We ran r2SCAN with spin–orbit coupling on ZrTi₂Se₄ [C2/m] and found that its magnetic anisotropy constant K is 0.094 MJ/m³ and its magnetic anisotropy energy (MAE) is 0.044 meV per magnetic atom.
We ran r2SCAN with spin–orbit coupling on V2CSb [P63/mmc] and found that its magnetic anisotropy constant K is 0.28 MJ/m³ and its magnetic anisotropy energy (MAE) is 0.048 meV per magnetic atom.
When Mn₂IrGa [P4/mmm] is calculated with r2SCAN with spin–orbit coupling, the magnetic anisotropy constant K is -3.98 MJ/m³ and the magnetic anisotropy energy (MAE) is -0.70 meV per magnetic atom.
When TaMn₂Ni₉ [P4/mmm] is calculated with r2SCAN with spin–orbit coupling, the magnetic anisotropy constant K is -0.089 MJ/m³ and the magnetic anisotropy energy (MAE) is -0.013 meV per magnetic atom.
When TaFeRuIr [Pmmm] is calculated with r2SCAN with spin–orbit coupling, the magnetic anisotropy constant K is 1.34 MJ/m³ and the magnetic anisotropy energy (MAE) is 0.48 meV per magnetic atom.
When FeCo₂Pt₃ [Cmmm] is calculated with r2SCAN with spin–orbit coupling, the magnetic anisotropy constant K is 1.88 MJ/m³, the magnetic anisotropy energy (MAE) is 0.32 meV per magnetic atom, the μ₀H_K is 3.8 T, the magnetic hardness parameter is 1.25 and the BH_max limit is 302 kJ/m³.
When V₂RhIr₃ [Cmmm] is calculated with r2SCAN with spin–orbit coupling, the magnetic anisotropy constant K is 0.40 MJ/m³ and the magnetic anisotropy energy (MAE) is 0.10 meV per magnetic atom.
When Co₅Ni₃ [I4̄m2] is calculated with r2SCAN with spin–orbit coupling, the magnetic anisotropy constant K is -0.097 MJ/m³ and the magnetic anisotropy energy (MAE) is -0.0065 meV per magnetic atom.